SnGe7Si2 in R3m, +1.5% biaxial strain in the (0001) plane / vdW-DF (remark: doubtful) / density of states within about 0.2 eV of the Fermi energy: 0.030 states/eV per atom
BeAl in P6̄m2, at 4 GPa / DFT-LDA / density of states within about 0.2 eV of the Fermi energy: 0.391 states/eV per atom / average Fermi velocity: 11.32 10⁵ m/s
ZrTiTe4 in P-3m1 / optB88-vdW / density of states within about 0.2 eV of the Fermi energy: 0.409 states/eV per atom
Zn₂PbBi in Pm / DFT (PBE) / density of states within about 0.2 eV of the Fermi energy: 0.412 states/eV per atom / average Fermi velocity: 9.398 10⁵ m/s
Li₆CdZn in R3̄m, -3.6% (0001) biaxial strain / DFT (PBE) / density of states within about 0.2 eV of the Fermi energy: 0.411 states/eV per atom
KTiOSe in Pmm2, +0.75% (100) biaxial strain / DFT (PBE) / density of states within about 0.2 eV of the Fermi energy: 0.506 states/eV per atom / average Fermi velocity: 1.916 10⁵ m/s / electron spin polarization in an energy window around EF: 96.65 % / largest single-site spin moment (m_max): 0.815 μB
diamond-cubic Ge / revPBE / density of states within about 0.2 eV of the Fermi energy: 0.026 states/eV per atom
B2 ZrRu in Pm3̄m / r2SCAN meta-GGA / density of states within about 0.2 eV of the Fermi energy: 0.248 states/eV per atom / average Fermi velocity: 7.457 10⁵ m/s
AuSiAs in F-43m, on the lattice of NiSiAs / DFT-LDA (remark: doubtful) / density of states within about 0.2 eV of the Fermi energy: 0.131 states/eV per atom
In2NAs in P3m1 / r²SCAN+D3(BJ) / density of states within about 0.2 eV of the Fermi energy: 0.169 states/eV per atom
In2Sb2SeTe5 in Pm, on the lattice of As2Sb2SeTe5 / DFT-LDA (remark: doubtful) / density of states within about 0.2 eV of the Fermi energy: 0.212 states/eV per atom
Ir2GaBi in P-6m2 / r2SCAN meta-GGA / density of states within about 0.2 eV of the Fermi energy: 0.423 states/eV per atom / average Fermi velocity: 6.500 10⁵ m/s